DFT results

crystal, space group, functional, Au-site bond length averaged over the 10 nearest neighbours [Å]
PtAuNi2Si4, "Pm, monoclinic", DFT (PBEsol), 2.634
PtAu2CoSi4, Pm, DFT (PBEsol), 2.736